DFT results

HSE06-D3(BJ)//r2SCAN+rVV10 run on OH-terminated SiO₂(101) (α-cristobalite, single silanols, 4.9 OH nm⁻²), etch step (*O)SiF3 + CF4(g) → *OCF3 + SiF4(g) (CF4 breaking the last Si-O back bond; once the site has reacted with 2 HF), 1.63 nm² cell (remark: r2SCAN+rVV10 missed its lab check on barriers) finished: activation energy Ea with respect to the adsorbed reactant state = 3.30 eV, ETS (relative to separated reactants) = 3.16 eV, E(TS) − E(adsorbed products) = 3.19 eV, overall energy barrier (largest increase from any state to a subsequent one, including desorption) = 3.30 eV